1. BaAg2ZnSb (space group Imm2): PET-MAD-S 1.6 (machine-learned potential) cell volume per atom 25 Å3/atom
2. MnNiGe (space group P63/mmc): MACE-MPA-0 (machine-learned potential) cell volume per atom 13 Å3/atom